| crystal | symmetry | theory | result |
|---|---|---|---|
| cubic Cu2PtPd | Fm-3m, no. 225 | r2SCAN | mean Bader charge (Pd) -0.15 e; mean Bader charge (Pt) -0.54 e; mean Bader charge (Cu) 0.35 e |
| orthorhombic Rh5NbTi6 | Immm, no. 71 | r2SCAN | mean Bader charge (Ti) 1.35 e; mean Bader charge (Nb) -0.39 e; mean Bader charge (Rh) -1.54 e |
| Sr3In4 | Immm | r2SCAN | mean Bader charge (Sr) 1.32 e; mean Bader charge (In) -0.99 e |
| monoclinic Bi4SrBa5 | C2/m, no. 12 | r2SCAN+rVV10 | mean Bader charge (Ba) 1.22 e; mean Bader charge (Sr) 1.37 e; mean Bader charge (Bi) -1.87 e |
| monoclinic PuEuBa2O6 | P21/c, no. 14 | r2SCAN+U | mean Bader charge (Ba) 1.57 e; mean Bader charge (Eu) 2.05 e; mean Bader charge (Pu) 2.56 e; mean Bader charge (O) -1.29 e |
| hexagonal Co3CaSi2 | P6/mmm, no. 191 | r2SCAN | mean Bader charge (Ca) 1.36 e; mean Bader charge (Co) -0.52 e; mean Bader charge (Si) 0.10 e |
| La6SnAs2Te3 | C2/m | r2SCAN+rVV10 | mean Bader charge (La) 1.57 e; mean Bader charge (Sn) -1.78 e; mean Bader charge (As) -1.79 e; mean Bader charge (Te) -1.36 e |
| BaLaAg2 | Pmn21 | r2SCAN | mean Bader charge (Ba) 1.08 e; mean Bader charge (La) 1.29 e; mean Bader charge (Ag) -1.18 e |